DFT results

SrAl2B2O7 in R32
functional: PBE+D3(BJ)
remark: doubtful
orientationally averaged effective hole mass (harmonic average): 4.775 m_0

ordered PbZr₀.₅Ti₀.₅O₃ in P4mm, +2.4% biaxial strain parallel to (110)
functional: r2SCAN
orientationally averaged effective hole mass (harmonic average): 0.566 m_0